DFT results

Calculations on As(Hf) in HfZrO4 (hafnium zirconate) [Cmmm] with DFT-HSE06 (remark: this method missed its lab check) yield a highest stable charge of 1 e and a lowest stable charge of -1 e.
With DFT-HSE06, we obtain for H(i) in 1T-hafnium(IV) sulfide a highest stable charge of 1 e and a lowest stable charge of -1 e.
With DD-RSH-CAM, we obtain for N(i) in zinc-blende ZnSe (remark: a lower state may be missing; this method missed its lab check) a highest stable charge of 1 e and a lowest stable charge of -1 e.
Calculations on Cl(i) in rhombohedral germanium(II) telluride with DFT-HSE06 (remark: a lower state may be missing; this method missed its lab check) yield a highest stable charge of 0.00 e.
Calculations on Sb(Si) in 3C-carborundum with DD-RSH-CAM (remark: a further charge may be stable; this method missed its lab check) yield a highest stable charge of 1 e and a lowest stable charge of 0.00 e.
Calculations on interstitial Fe in HfO2 [P42/nmc] with r²SCAN with HSE06 band edges (remark: a lower state may be missing; a further charge may be stable) yield a highest stable charge of 6 e and a lowest stable charge of 0.00 e.
With r²SCAN with HSE06 band edges, we obtain for Cr(i) in FeSi-type ruthenium monosilicide [P2_13] (remark: a lower state may be missing; a charge may not be stable; a further charge may be stable; this method missed its lab check) a highest stable charge of 4 e.
Calculations on Na(i) in YAG (yttrium aluminium garnet) [Ia-3d] with DFT-HSE06 (remark: a lower state may be missing; the carriers may be the host's own; a further charge may be stable; this method missed its lab check) yield a highest stable charge of 1 e and a lowest stable charge of 0.00 e.
With DD-RSH-CAM, we obtain for As on Al's site in InAl7N8 [Cm] (an ordered alloy, on the 2a site with 4 N neighbours at a mean 1.91 Å) a highest stable charge of 2 e and a lowest stable charge of -2 e.
With DD-RSH-CAM, we obtain for O(i) in zinc-blende gallium monoarsenide [F-43m] (remark: a lower state may be missing; a further charge may be stable; this method missed its lab check) a highest stable charge of 0.00 e and a lowest stable charge of -2 e.
Calculations on B(Si) in Si2CN4 (silicon carbodiimide nitride) [Aea2] with r²SCAN with HSE06 band edges (remark: a further charge may be stable; this method missed its lab check) yield a highest stable charge of 0.00 e and a lowest stable charge of -1 e.
With DFT-HSE06, we obtain for Ru on Zn's site in ZnTe [F-43m] a highest stable charge of 1 e and a lowest stable charge of -1 e.
Calculations on Fe(i) in Al7N8Sc [Cm] (chemically ordered alloy) with r²SCAN with HSE06 band edges (remark: a lower state may be missing) yield a highest stable charge of 3 e and a lowest stable charge of -1 e.
With DD-RSH-CAM, we obtain for Ag(C) in C (carbon) [Fd-3m] a highest stable charge of 2 e and a lowest stable charge of -2 e.
With DD-RSH-CAM, we obtain for K(i) in inverse spinel dizinc stannate [P4_122] (remark: a lower state may be missing; this method missed its lab check) a highest stable charge of 1 e and a lowest stable charge of 0.00 e.
With DD-RSH-CAM, we obtain for In(Si) in GeSi3 [P-4m2] (ordered alloy, Wyckoff position 2g with 2 Si and 2 Ge neighbors at an average distance of 2.38 Å) (remark: this method missed its lab check) a highest stable charge of 0.00 e and a lowest stable charge of -1 e.
Calculations on Ni(Al) in Al7GaN8 [Cm] (atomically ordered alloy, substitution at the 2a Wyckoff site, 4 neighbouring N atoms, average site–N distance 1.90 Å) with DD-RSH-CAM (remark: this method missed its lab check) yield a highest stable charge of 1 e and a lowest stable charge of -1 e.
With DFT-HSE06, we obtain for Pb(In) in bixbyite indium sesquioxide [Ia-3] (substitutional on Wyckoff letter d (multiplicity 24), surrounded by 6 oxygen atoms averaging 2.19 Å away) (remark: a further charge may be stable; this method missed its lab check) a highest stable charge of 1 e and a lowest stable charge of 0.00 e.
With r²SCAN with HSE06 band edges, we obtain for Re(Zr) in ferroelectric orthorhombic zirconium oxide a highest stable charge of 3 e and a lowest stable charge of -3 e.
With DD-RSH-CAM, we obtain for Hf(In) in ZnInGaO4 (IGZO) [R3m] (remark: a further charge may be stable; this method missed its lab check) a highest stable charge of 1 e and a lowest stable charge of 0.00 e.
With DFT-HSE06, we obtain for Bi_S point defect in suspended monolayer 2H-MoS2 a highest stable charge of 1 e and a lowest stable charge of -1 e.
With DFT-HSE06, we obtain for Cl on As's site in zinc-blende InAs [F-43m] (remark: this method missed its lab check) a highest stable charge of 2 e and a lowest stable charge of 0.00 e.
Calculations on interstitial Ar in rutile TiO2 [P42/mnm] with DFT-HSE06 (remark: the carriers may be the host's own; a lower state may be missing; the guest may have taken a host atom's site; this method missed its lab check) yield a highest stable charge of 2 e.
Calculations on I on Ge's site in zinc-blende GeSi [F-43m] with DD-RSH-CAM (remark: a charge may not be stable) yield a highest stable charge of 2 e and a lowest stable charge of -1 e.
Calculations on Sc(W) in tungstenite (tungsten(IV) sulfide) [P6_3/mmc] with DD-RSH-CAM (remark: this method missed its lab check) yield a highest stable charge of 0.00 e and a lowest stable charge of -2 e.
Calculations on Mo(Zr) in Pb2ZrTiO6 (lead zirconate titanate 50/50) [R3m] with DFT-HSE06 (remark: a further charge may be stable) yield a highest stable charge of 2 e.
Calculations on Al(i) in α-trisilicon tetranitride [P31c] with DD-RSH-CAM (remark: a lower state may be missing; this method missed its lab check) yield a highest stable charge of 3 e and a lowest stable charge of -3 e.
Calculations on Cl(O) in α-quartz germanium oxide [P3_121] with DD-RSH-CAM (remark: a further charge may be stable; this method missed its lab check) yield a highest stable charge of 1 e and a lowest stable charge of -1 e.
Calculations on Si(Al) in alpha-aluminium oxide with DD-RSH-CAM (remark: this method missed its lab check) yield a highest stable charge of 1 e and a lowest stable charge of -1 e.
Calculations on H(i) in magnesium aluminium oxide spinel [Fd-3m] with DD-RSH-CAM (remark: a lower state may be missing; this method missed its lab check) yield a highest stable charge of 1 e and a lowest stable charge of -1 e.
Calculations on tin atom replacing tungsten next to a missing selenium atom in a free-standing 2H-WSe2 monolayer with dielectric-dependent range-separated hybrid r²SCAN yield a highest stable charge of 1 e and a lowest stable charge of -2 e.
Calculations on Ru(In) in AlAs4In3 [P-43m] (chemically ordered alloy) with DFT-HSE06 (remark: a lower state may be missing; a further charge may be stable) yield a highest stable charge of 1 e.